formula, symmetry, method, result
Y3NiIn5, "P-62m, No. 189", r2SCAN, unscreened plasma energy of free electrons 2.57 eV; least unscreened plasma energy over polarisations 2.04 eV; lowest plasmon 12.61 eV; sunlight absorbed by an opaque piece 46 %; daylight through a 10 nm film 25 %; width of hyperbolic range 0.00 eV
La2MgIr3Al4, "P-4m2, No. 115", r2SCAN, unscreened plasma energy of free electrons 3.73 eV; least unscreened plasma energy over polarisations 2.16 eV; lowest plasmon 14.72 eV; plasmonic quality −ε1/ε2 at 633 nm 0.13; sunlight absorbed by an opaque piece 39 %; daylight through a 10 nm film 27 %
ordered LaGa1.5Al0.5, "Fmmm, No. 69", r2SCAN, unscreened plasma energy of free electrons 3.50 eV; least unscreened plasma energy over polarisations 2.96 eV; lowest plasmon 12.97 eV; sunlight absorbed by an opaque piece 51 %; daylight through a 10 nm film 29 %; width of hyperbolic range 0.00 eV
La3Cu2Sn4, "C2/m, No. 12", r2SCAN, unscreened plasma energy of free electrons 2.65 eV; least unscreened plasma energy over polarisations 2.17 eV; lowest plasmon 12.86 eV; sunlight absorbed by an opaque piece 48 %; daylight through a 10 nm film 25 %; width of hyperbolic range 0.00 eV